Simulation summary

According to MS0, Sn replacing Mg (Sn_Mg) in Mg₃Y₃PtPd₂ (space group P31m) (1 in 9) has an electronic DOS in a window of about ±0.4 eV centered on the Fermi energy of 0.656 states/eV per atom.

According to HSE06, a neutral Ca vacancy (V_Ca) (site 3 of 3) in Ca₅Mg (space group P4/mmm) (24-atom cell, Ca-rich) (remark: doubtful: it includes the strain energy of another functional's geometry) has a formation energy E_f of 1.14 eV.